A (10-10)-oriented surface of CoZn3 (space group P63/mmc) was studied in r²SCAN, where its electron work function equals 4.48 eV.

Within r²SCAN, a (211)-oriented surface of Zr6ReOs2 (space group I4/mcm) is found to have an electron work function of 3.51 eV.

A (100)-oriented surface of TiOF (space group P21/c) was studied in r²SCAN+rVV10, where its electron work function equals 3.11 eV.

Within r²SCAN, a (112)-oriented surface of MnFeN2 (space group P-4m2) is found to have an electron work function of 4.51 eV.

Within PBEsol, a (100)-oriented surface of cubic Laves phase ZrCr2 (no spin) is found to have an electron work function of 3.83 eV.

The (103) surface of SrMg2Si2 (space group I4/mmm) was studied in r²SCAN, where its electron work function equals 3.49 eV.

Within r²SCAN, a (110)-oriented surface of DyTaN2 (space group Pnma) is found to have an electron work function of 3.17 eV.

Within r²SCAN, the (301) surface of Mg2Ga4Sn (space group I4/mmm) is found to have an electron work function of 4.08 eV.

A (010)-oriented surface of HgZn2 (space group Cmcm) was studied in r²SCAN+rVV10, where its electron work function equals 4.46 eV.

Within r²SCAN, a (10-13)-oriented surface of ThBeSi (space group P63/mmc) is found to have an electron work function of 3.53 eV.

The (211) surface of NiRuAl2 (space group P4/mmm) (no spin) was studied in r²SCAN, where its electron work function equals 4.52 eV.

Within LDA, the (110) surface of BaCaN4 (space group C2/m) is found to have an electron work function of 2.33 eV.